Calculations on ordered Mg0.5Zn0.5F2 (Cmmm, orthorhombic) (under biaxial strain of -2.25% in the (001) plane) with revPBE yield a V/N of 11.9 Å^3/atom.